Ta5N6 (P63/mcm), Pd substitutional on N by r²SCAN -> Pd Bader charge -0.43 e, Pd site moment, m(Pd) 0 μ_B, trace of the relaxation volume tensor 6.7 Å3, minimum Pd-N distance 2.36 angstrom, minimum Pd-Ta distance 2.56 angstrom
TiAlN2 (I41/amd), Pd migration by the vacancy mechanism, an ordered alloy, on N's site, paired with a vacancy of N by r²SCAN -> Bader charge on Pd at the saddle point -1.44 e, m_Pd at the TS 0 μ_B, transition-state relaxation volume 19.2 Å3, shortest Pd–Al separation in the transition-state geometry 2.28 angstrom, shortest Pd–Ti separation in the transition-state geometry 2.30 angstrom, shortest Pd–N separation in the transition-state geometry 2.60 angstrom
Pd interstitial in a-Ti35Al15N50, largest-void insertion with ionic relaxation, mean of the per-site values by r²SCAN (remark: a learned potential made the glass) -> QTAIM charge of Pd at the equilibrium position -0.52 e, volume of the Bader basin of Pd at its resting site 20.1 Å3, magnetic moment on Pd at its relaxed site 0 μ_B, dNN of Pd at its relaxed site 2.15 angstrom
Ni2Si (Pnma), Pd migration by the vacancy mechanism, on Ni's site, paired with a vacancy of Ni, axes b < a < c by r²SCAN -> Bader charge on Pd at the saddle point -0.91 e, m_Pd at the TS 0 μ_B, transition-state relaxation volume 4.6 Å3, shortest Pd–Si separation in the transition-state geometry 2.31 angstrom, shortest Pd–Ni separation in the transition-state geometry 2.61 angstrom
Pd_Mo substitutional defect in amorphous MoN, mean value over the sites sampled by r²SCAN (remark: a learned potential made the glass) -> q_Bader(Pd) 0.17 e, V_Bader(Pd) 15.0 Å3, m_Pd 0 μ_B, nearest-neighbor distance of Pd 2.09 angstrom